First-principles data

* (101) surface of α-cristobalite SiO2 with 4.9 Q³ silanols per nm², reaction O-P(NMe2)2* + H2O → O-P(NMe2)(OH)* + HNMe2 (co-reactant's ligand exchange; following O-H* + P(NMe2)3 → O-P(NMe2)2* + HNMe2; the grafted P is bonded to one O of the surface), 1.63 nm² surface cell: transition-state theory on HSE06-D3(BJ)//r2SCAN+rVV10 with a ωB97M-V cluster correction (remark: r2SCAN+rVV10 missed its lab check on barriers; a higher saddle may lie on the way; a lower path may exist) log10 of the rate constant of crossing the barrier in s⁻¹ (from the adsorbed state, 300 °C) -2.3, log10 of the rate constant of crossing the barrier in s⁻¹ (from the adsorbed state, 400 °C) 0.1
* (0001) face of β-Si3N4 bearing 6.0 NH2 and 6.0 NH per 100 Å², reaction N-H* + SiH2Me2 → N-SiHMe2* + H2 (first ligand exchange), 1.50 nm² surface cell: transition-state theory on r2SCAN+rVV10 (remark: this method missed its lab check on barriers) log10 of the rate constant of crossing the barrier in s⁻¹ (from the adsorbed state, 300 °C) -0.5, log10 of the rate constant of crossing the barrier in s⁻¹ (from the adsorbed state, 400 °C) 1.4
* clean Ge(001)-(2×1) apart from the reaction site, reaction C3H7* → H* + C3H6(g) (β-hydride elimination; the group's β H atom goes to a surface Ge atom that is two bonds from its site) at the two atoms of one dimer (Ge-C3H7 and Ge-H), surface cell area 2.56 nm²: transition-state theory on HSE06-D3(BJ)//r2SCAN+rVV10 (remark: not checked against measurements; the products lie above the transition state) log10 of the rate constant of crossing the barrier in s⁻¹ (300 °C) -1.8, log10 of the rate constant of crossing the barrier in s⁻¹ (400 °C) 0.4, log10 of the rate constant of crossing the barrier in s⁻¹ (500 °C) 2.1
* Si(111), with one OH on each top Si atom, etch step (*Si)3Si(OH) + HF(g) + H2O(g) → (*Si)3SiF + H2O(g) + H2O(g) (HF replacing OH, with H2O as the proton's relay), 1.15 nm² cell: transition-state theory on r2SCAN+rVV10 (remark: this method missed its lab check on barriers; a higher saddle may lie on the way; the products lie above the transition state) log10 of the rate constant of crossing the barrier in s⁻¹ (from the adsorbed state, 25 °C) -3.0, log10 of the rate constant of crossing the barrier in s⁻¹ (from the adsorbed state, 250 °C) 3.7, log10 of the rate constant of crossing the barrier in s⁻¹ (from the adsorbed state, 600 °C) 7.3
* fluorinated α-Al2O3(0001), with 15.3 F per nm², ligand transfer F* + SiCl(CH3)3 → Cl* + SiF(CH3)3, which hands Cl to a top Al atom (originally bonded to 3 O and 3 F), 1.37 nm² cell: transition-state theory on rev-vdW-DF2//r2SCAN+rVV10 (remark: r2SCAN+rVV10 missed its lab check on barriers; a lower path may exist; a surface atom is also pulled from its site) log10 of the rate constant of crossing the barrier in s⁻¹ (from the adsorbed state, 150 °C) -15.7, log10 of the rate constant of crossing the barrier in s⁻¹ (from the adsorbed state, 250 °C) -10.1, log10 of the rate constant of crossing the barrier in s⁻¹ (from the adsorbed state, 350 °C) -6.3
* hydroxylated HfO2(-111) of the monoclinic phase, with 2.3 terminal and 2.3 bridging OH groups and 2.3 H2O per nm², reaction O-H* + TiCl4 → O-TiCl3* + HCl (first ligand exchange), 1.31 nm² surface cell: transition-state theory on HSE06-D3(BJ)//r2SCAN+rVV10 (remark: r2SCAN+rVV10 missed its lab check on barriers; a lower path may exist; other bonds change too) log10 of the rate constant of crossing the barrier in s⁻¹ (from the adsorbed state, 100 °C) 1.5, log10 of the rate constant of crossing the barrier in s⁻¹ (from the adsorbed state, 200 °C) 3.8, log10 of the rate constant of crossing the barrier in s⁻¹ (from the adsorbed state, 300 °C) 5.3, log10 of the rate constant of crossing the barrier in s⁻¹ (from the adsorbed state, 400 °C) 6.4
* alpha-AlF3 (01-12) slab with one surplus AlF3 formula unit on the surface, ligand transfer F* + AlCl(CH3)2 → Cl* + AlF(CH3)2, which hands Cl to the added Al atom (originally bonded to 5 F), surface unit cell of 1.92 nm²: transition-state theory on ωB97M-V//r2SCAN+rVV10 (remark: r2SCAN+rVV10 missed its lab check on barriers; a higher saddle may lie on the way; a more strongly bound state lies off this path; the barrier may be largely the molecule's release from another site; the products lie above the transition state) log10 of the rate constant of crossing the barrier in s⁻¹ (from the adsorbed state, 150 °C) -7.5, log10 of the rate constant of crossing the barrier in s⁻¹ (from the adsorbed state, 250 °C) -3.4, log10 of the rate constant of crossing the barrier in s⁻¹ (from the adsorbed state, 350 °C) -0.5
* Si0.5Ge0.5(100), with OH on each dimer's Si and H on its Ge, on alternate sides of the row, reaction O-H* + WF6 → O-WF5* + HF (first ligand exchange), surface cell area 1.22 nm²: transition-state theory on HSE06-D3(BJ)//r2SCAN+rVV10 (remark: r2SCAN+rVV10 missed its lab check on barriers; one random arrangement of the alloy) log10 of the rate constant of crossing the barrier in s⁻¹ (from the adsorbed state, 300 °C) 8.1, log10 of the rate constant of crossing the barrier in s⁻¹ (from the adsorbed state, 400 °C) 8.8